Calculated properties

According to PBE, AlB2-type magnesium diboride has an a-axis length of 3.071 Å, a unit-cell edge length c of 3.529 Å, a volumetric mass density of 2.646 g/cm3 and a ⟨dNN⟩ of 2.016 Å. In the lab, it shows a = 3.086, c = 3.525 Å (hexagonal, polycrystal, powder XRD) and a density of 2.55 g/cm³ (AlB2 type, theoretical density).